Simulation summary

ScB6N7 [Fmm2] was studied in r²SCAN+D3(BJ), where its harmonic average of the effective mass of holes over crystal directions equals 1.046 m_e.

Within PBE, InSc4N5 [I4/m] (-1.6% isotropic strain within the (100) plane) (remark: doubtful) is found to have a strain energy of 7.967 meV/atom.

SnMgO2 [P21/m] was studied in PBEsol, where its ⟨d⟩ from the Mg site to its 4 NNs equals 2.006 Å.

Li2TaNbO6 [R3] was studied in PBEsol, where its unit cell dimension a equals 5.134 Å, its lattice parameter c equals 13.79 Å, its volumetric mass density equals 6.073 g/cc, its ⟨d_NN⟩ equals 1.931 Å, its minimum first-shell distance around Ta equals 1.907 Å and its longest Ta–neighbour distance in the first coordination sphere equals 2.079 Å.

Within HSE06@PBE, KMgAs [P4/nmm] (-1.5% biaxial strain in the (100) plane) is found to have a calculated energy band gap of 1.9 eV.

Al3As2Sb [I-4m2] was studied in AM05, where its incompressibility equals 63 GPa.

Within SevenNet-l3i5+D3(BJ) (machine-learned potential), HS [P41212] is found to have a C44 of 8.18 GPa and a ν_VRH of 0.281.

Sc3GaN4 [P-43m] was studied in PBE, where its lowest optical phonon frequency at Γ (imaginary shown as negative) equals 197.1 cm-1.

TaSi4C3Ge2 [P3m1] (under 0.5 GPa pressure) was studied in GFN1-xTB (tight binding), where its mean atomic volume equals 14 A^3/atom.

Co3Fe [Pmmm] was studied in WC, where its mean atomic volume equals 11 A^3/atom.

columbite-type tin dioxide was studied in PET-MAD-S 1.6 (machine-learned potential), where its total energy with respect to the rutile-type structure equals 14.97 meV/atom.

Al4CuNiPt2 [Amm2] was studied in PBE, where its ΔE_f equals -0.7 eV/atom.